Computed values

- amorphous InGaO_x (In/Ga = 1/1), Ga atom (bonded to 4 O and 1 H; to 5 O without the defect; 2.08 Å from the defect) at an O vacancy with one H 3.0 Å away (charge +1; as H on metal; the missing O was bonded to 2 In and 2 Ga; the metals nearest to the vacant site are In at 2.2 Å, Ga at 2.4 Å, Ga at 2.4 Å, In at 2.8 Å and Ga at 3.4 Å): HSE06 on r2SCAN geometries (remark: such values missed their lab check; a learned potential made the glass) quadrupole coupling C_Q of ⁷¹Ga 22.4 MHz
- amorphous InGaO_x (In/Ga = 1/5), Ga atom (bonded to 4 O; to 5 O without the defect; 2.49 Å from the defect) at an O vacancy (charge +2; the missing O was bonded to 3 Ga; nearest metals Ga at 2.1 Å, Ga at 2.5 Å, Ga at 2.8 Å, Ga at 3.1 Å and Ga at 3.2 Å): LAK on r2SCAN geometries (remark: such values missed their lab check; a learned potential made the glass) quadrupole coupling C_Q of ⁷¹Ga 16.9 MHz
- amorphous InGaO_x (In/Ga = 1/2), Ga atom (bonded to 5 O; 3.77 Å from the defect) at an O vacancy with one H 3.6 Å away (charge -1; as H on metal; the missing O was bonded to 1 In and 2 Ga; the metals nearest to the vacant site are In at 1.5 Å, Ga at 1.7 Å, In at 2.5 Å, Ga at 3.0 Å and Ga at 3.3 Å): r2SCAN (remark: such values missed their lab check; a learned potential made the glass; metals trap two of the electrons, and in HSE06 such forms are almost never as stable as charge +1) quadrupole coupling C_Q of ⁷¹Ga -23.2 MHz, field-gradient asymmetry η 0.53
- amorphous InGaO_x (In/Ga = 2/1), Ga atom (bonded to 5 O at 1.86 to 2.06 Å), quenched structure 3, no defects: r2SCAN (remark: such values missed their lab check; a learned potential made the glass) quadrupole coupling C_Q of ⁷¹Ga 25.8 MHz, field-gradient asymmetry η 0.53
- amorphous GaZnO_x (Ga/Zn = 5/1), Ga atom (bonded to 4 O; 2.90 Å from the defect) at interstitial H (charge +1; as a hydroxyl; nearest metals Ga at 2.4 Å, Ga at 2.5 Å, Ga at 2.9 Å, Ga at 3.0 Å and Ga at 3.0 Å): r2SCAN (remark: such values missed their lab check; a learned potential made the glass) quadrupole coupling C_Q of ⁷¹Ga -15.0 MHz, field-gradient asymmetry η 0.18
- amorphous indium gallium zinc oxide with an atomic ratio of In:Ga:Zn = 2:3:1, Ga atom (bonded to 4 O at 1.84 to 1.94 Å), quenched structure 4, no defects: HSE06 on r2SCAN geometries (remark: such values missed their lab check; a learned potential made the glass) quadrupole coupling C_Q of ⁷¹Ga 16.7 MHz
- amorphous GaZnO_x (Ga/Zn = 2/1), Ga atom (bonded to 4 O; 2.55 Å from the defect) at interstitial H (charge +1; as a hydroxyl; nearest metals Ga at 2.3 Å, Zn at 2.4 Å, Ga at 2.5 Å, Ga at 2.5 Å and Zn at 2.6 Å): LAK on r2SCAN geometries (remark: such values missed their lab check; a learned potential made the glass) quadrupole coupling C_Q of ⁷¹Ga 12.8 MHz
- amorphous Ga2O3, Ga atom (bonded to 4 O; 3.63 Å from the defect) at an O vacancy (charge 0; the missing O was bonded to 2 Ga; nearest metals Ga at 1.4 Å, Ga at 1.6 Å, Ga at 2.7 Å, Ga at 3.6 Å and Ga at 3.6 Å): LAK on r2SCAN geometries (remark: such values missed their lab check; a learned potential made the glass) quadrupole coupling C_Q of ⁷¹Ga -12.0 MHz
- amorphous GaZnO_x (Ga/Zn = 1/1), Ga atom (neighbours O at 1.80, 1.80, 1.87 and 1.88 Å; nearest metal Zn at 2.73 Å; 3.31 Å from the defect) at interstitial H (charge +1; as a hydroxyl; nearest metals Zn at 2.4 Å, Zn at 2.4 Å, Zn at 2.6 Å, Ga at 2.7 Å and Zn at 2.7 Å): r2SCAN (remark: such values missed their lab check; a learned potential made the glass; includes a lasting rearrangement of the glass) quadrupole coupling C_Q of ⁷¹Ga -20.4 MHz, field-gradient asymmetry η 0.22
- amorphous In-Ga-Zn oxide (In:Ga:Zn = 1:2:1), Ga atom (bonded to 5 O at 1.89 to 2.05 Å), defect-free, quenched sample 8: HSE06 on r2SCAN geometries (remark: such values missed their lab check; a learned potential made the glass) quadrupole coupling C_Q of ⁷¹Ga -10.8 MHz
- amorphous indium gallium zinc oxide with an atomic ratio of In:Ga:Zn = 1:3:2, Ga atom (bonded to 4 O; to 5 O without the defect; 2.03 Å from the defect) at an O vacancy (charge 0; the missing O was bonded to 1 In, 2 Ga and 1 Zn; nearest metals In at 1.6 Å, Ga at 2.0 Å, Zn at 2.1 Å, Ga at 2.2 Å and Zn at 3.6 Å): HSE06 on r2SCAN geometries (remark: such values missed their lab check; a learned potential made the glass) quadrupole coupling C_Q of ⁷¹Ga -16.1 MHz
- a-InGaZnO4 (cooling rate 3 K/ps), Ga atom (bonded to 4 O; 2.98 Å from the defect) at an O vacancy with one H 2.1 Å away (charge -1; as H on metal; the missing O was bonded to 2 In, 1 Ga and 1 Zn; the metals nearest to the vacant site are In at 1.3 Å, In at 2.1 Å, Ga at 2.3 Å, Zn at 2.7 Å and Ga at 3.4 Å): r2SCAN (remark: such values missed their lab check; a learned potential made the glass; metals trap two of the electrons, and in HSE06 such forms are almost never as stable as charge +1) quadrupole coupling C_Q of ⁷¹Ga -22.1 MHz, field-gradient asymmetry η 0.59
- amorphous indium gallium zinc oxide with an atomic ratio of In:Ga:Zn = 1:4:1, Ga atom (bonded to 4 O; 3.11 Å from the defect) at interstitial H (charge +1; as a hydroxyl; nearest metals Ga at 2.3 Å, Zn at 2.4 Å, Zn at 2.4 Å, Ga at 2.7 Å and Ga at 3.0 Å): r2SCAN (remark: such values missed their lab check; a learned potential made the glass) quadrupole coupling C_Q of ⁷¹Ga -12.4 MHz, field-gradient asymmetry η 0.88
- amorphous indium gallium zinc oxide with an atomic ratio of In:Ga:Zn = 3:2:1, Ga atom (bonded to 5 O at 1.85 to 2.07 Å), quenched structure 7, no defects: r2SCAN (remark: such values missed their lab check; a learned potential made the glass) quadrupole coupling C_Q of ⁷¹Ga -26.9 MHz, field-gradient asymmetry η 0.28
- amorphous GaZnO_x (Ga/Zn = 1/5), Ga atom (bonded to 5 O; 3.75 Å from the defect) at an O vacancy holding one H (charge +1; as H on metal; the missing O was bonded to 1 Ga and 3 Zn; nearest metals Zn at 1.9 Å, Ga at 2.0 Å, Zn at 2.0 Å, Zn at 2.4 Å and Zn at 3.1 Å): r2SCAN (remark: such values missed their lab check; a learned potential made the glass) quadrupole coupling C_Q of ⁷¹Ga 9.1 MHz, field-gradient asymmetry η 0.52
- amorphous GaZnO_x (Ga/Zn = 1/2), Ga atom (bonded to 4 O; 3.29 Å from the defect) at interstitial H (charge +1; as a hydroxyl; nearest metals Zn at 2.3 Å, Zn at 2.4 Å, Ga at 2.6 Å, Zn at 2.7 Å and Zn at 3.1 Å): LAK on r2SCAN geometries (remark: such values missed their lab check; a learned potential made the glass; includes a lasting rearrangement of the glass) quadrupole coupling C_Q of ⁷¹Ga 25.0 MHz